Calculated properties

[HSE06+D3] marshite (CuI): electronic permittivity = 5.14; vs measured: electronic permittivity 5.5 (zincblende)